Formula & Space group & Method & Remark & Excess enthalpy over a mechanical mixture of R$\bar{3}$m Sn$_{2}$PSe$_{2}$ and R$\bar{3}$m Sn$_{2}$AsSe$_{2}$ [meV atom⁻¹] \\
\hline
Sn6As2PSe6 & C2/m & DFT (LDA) & doubtful: it includes the strain energy of another functional's geometry & 1.444 \\
Sn6AsP2Se6 & C2/m & PET-MAD-S 1.6 (machine-learned potential) & doubtful: it includes the strain energy of another functional's geometry & 1.921 \\